Calculated properties

crystal	space group	functional	result
NaTlCdTe2	I-4m2, No. 119	r2SCAN+rVV10	E_form -0.57 eV per atom
TiNbAs	I4/mmm, No. 139	r²SCAN	mean atomic volume 16.3 Å3/atom